{"formula": "NaH", "sg": "Fm-3m", "case": "(100) surface, ending in NaH over NaH, from the bulk band edges", "xc": "r2SCAN meta-GGA", "ionization potential [eV]": 4.59}
{"formula": "(101) CaF8LiU surface", "sg": "No. 82", "case": "terminated by F over Li, from the bulk band edges", "xc": "r2SCAN+U", "ionization potential [eV]": 8.24}
{"formula": "(001) C4H16I4N2O2Pb surface", "sg": "No. 14", "case": "terminated by H over HI, from the bulk band edges", "xc": "r2SCAN+rVV10", "ionization potential [eV]": 5.46}
{"formula": "(001) As4BeSn2Zn surface", "sg": "No. 82", "case": "terminated by a half layer of As over ZnSn, from the bulk band edges", "xc": "r2SCAN meta-GGA", "ionization potential [eV]": 5.06}
{"formula": "NiSeO3", "sg": "Pnma", "case": "(110) surface, ending in half a plane of Se2O2 over O, from the bulk band edges", "xc": "HSE06 hybrid DFT", "ionization potential [eV]": 7.42}
{"formula": "NbVO4", "sg": "C2/m", "case": "(001) surface, ending in 2 O over V, from the bulk band edges", "xc": "r2SCAN+U", "ionization potential [eV]": 5.23}
{"formula": "(110) ordered AgGaSe1.5S0.5 surface", "sg": "No. 5", "case": "terminated by S over Ga, from the bulk band edges", "xc": "HSE06 hybrid DFT", "ionization potential [eV]": 6.29}
{"formula": "(021) BLiO8S2 surface", "sg": "No. 7", "case": "terminated by a half layer of O over O, O (out of 3 O) and 2 O, from the bulk band edges", "xc": "HSE06 hybrid DFT", "ionization potential [eV]": 10.46}
{"formula": "(001) C2H8Cl2CuN4 surface", "sg": "No. 15", "case": "terminated by H (out of H3N) over a half layer of H, a half layer of C2H4, a half layer of H, CN, Cl, H2N (out of H3N) and HN, from the bulk band edges", "xc": "r2SCAN+rVV10", "ionization potential [eV]": 5.66}
{"formula": "(111) Ag4O4Si surface", "sg": "No. 86", "case": "terminated by O over Ag, from the bulk band edges", "xc": "HSE06 hybrid DFT", "ionization potential [eV]": 6.47}
{"formula": "Ba4Sn3O10", "sg": "I4/mmm", "case": "(105) surface, ending in half a plane of Ba2O over O, from the bulk band edges", "xc": "r2SCAN meta-GGA", "ionization potential [eV]": 4.77}
{"formula": "(211) Cu2LaO4 surface", "sg": "No. 88", "case": "terminated by Cu over O, from the bulk band edges", "xc": "HSE06 hybrid DFT", "ionization potential [eV]": 5.16}
{"formula": "(100) ordered Hg0.25Zn0.75Se surface", "sg": "No. 31", "case": "terminated by Se over 2 Zn, from the bulk band edges", "xc": "r2SCAN+rVV10", "ionization potential [eV]": 5.77}
{"formula": "(001) 6H-perovskite Ba3CaO9Sb2 surface", "case": "terminated by a half layer of Ca over O, from the bulk band edges", "xc": "r2SCAN meta-GGA", "ionization potential [eV]": 4.29}
{"formula": "(101) As2OSSr5 surface", "sg": "No. 123", "case": "terminated by a half layer of Sr2O over Sr, from the bulk band edges", "xc": "r2SCAN+rVV10", "ionization potential [eV]": 2.53}
{"formula": "Fe3O2(BO3)", "sg": "P2/m", "case": "(001) surface, ending in O over 2 Fe, from the bulk band edges", "xc": "r2SCAN+U", "ionization potential [eV]": 4.47}
{"formula": "(001) double perovskite Ca2FeO6Sb surface", "case": "terminated by 2 O over FeSb, from the bulk band edges", "xc": "r2SCAN+U", "ionization potential [eV]": 6.44}
{"formula": "(01-15) alpha-AgGaO2 surface", "sg": "No. 166", "case": "terminated by a half layer of Ag over O, from the bulk band edges", "xc": "HSE06 hybrid DFT", "ionization potential [eV]": 5.46}
{"formula": "Cd4Te3S", "sg": "Pmm2", "case": "(010) surface, ending in CdTe over CdS, from the bulk band edges", "xc": "HSE06 hybrid DFT", "ionization potential [eV]": 5.81}
{"formula": "(10-10) hexagonal NiO3Sr surface", "sg": "No. 194", "case": "terminated by Sr over O, from the bulk band edges", "xc": "HSE06 hybrid DFT", "ionization potential [eV]": 5.54}
{"formula": "(100) O12Ti4Y3 surface", "sg": "No. 62", "case": "terminated by 2 O over Y and O, from the bulk band edges", "xc": "HSE06 hybrid DFT", "ionization potential [eV]": 4.07}
{"formula": "C30H28CuN8O6S2", "sg": "P-1", "case": "(010) surface, ending in S over C, N, H (out of H2N), Cu, C, HN (out of H2N) and C, from the bulk band edges", "xc": "HSE06 hybrid DFT", "ionization potential [eV]": 7.26}
{"formula": "SrNi2F6", "sg": "P-31m", "case": "(10-11) surface, ending in F over F and Ni, from the bulk band edges", "xc": "HSE06 hybrid DFT", "ionization potential [eV]": 8.26}
{"formula": "(10-4) Ba2GaLiS4 surface", "sg": "No. 11", "case": "terminated by a half layer of Ba2GaLiS4 over Ba2GaLiS4, from the bulk band edges", "xc": "r2SCAN+rVV10", "ionization potential [eV]": 4.60}
{"formula": "MgAlO(PO4)", "sg": "P21/c", "case": "(100) surface, ending in Mg over O, from the bulk band edges", "xc": "r2SCAN meta-GGA", "ionization potential [eV]": 8.75}
{"formula": "(100) P2S6Ti surface", "sg": "No. 43", "case": "terminated by a half layer of S over S, P, a half layer of S and Ti, from the bulk band edges", "xc": "r2SCAN meta-GGA", "ionization potential [eV]": 6.31}
{"formula": "(110) cubic perovskite CsF3Hg surface", "case": "terminated by a half layer of F over CsHgF, from the bulk band edges", "xc": "HSE06 hybrid DFT", "ionization potential [eV]": 7.67}
{"formula": "(001) BaTe2 surface", "sg": "No. 62", "case": "terminated by Te over Te, from the bulk band edges", "xc": "r2SCAN+rVV10", "ionization potential [eV]": 5.40}
{"formula": "ZnCN2", "sg": "I-42d", "case": "(310) surface, ending in Zn over N, half a plane of C2N4, C, Zn, N and Zn, from the bulk band edges", "xc": "HSE06 hybrid DFT", "ionization potential [eV]": 6.68}
{"formula": "(100) Ag3PS4 surface", "sg": "No. 31", "case": "terminated by AgS over AgPS2, from the bulk band edges", "xc": "r2SCAN meta-GGA", "ionization potential [eV]": 5.60}
{"formula": "(10-10) MgO9Sr3Ta2 surface", "sg": "No. 164", "case": "terminated by a half layer of SrMgO over 2 O, from the bulk band edges", "xc": "r2SCAN meta-GGA", "ionization potential [eV]": 5.11}
{"formula": "(10-10) CdSe surface", "sg": "No. 186", "case": "terminated by a half layer of Cd2Se2 over CdSe, from the bulk band edges", "measured": "CdSe (wurtzite, P63mc): ionisation energy = 6.62 eV (photothreshold)", "xc": "r2SCAN+rVV10", "ionization potential [eV]": 6.10}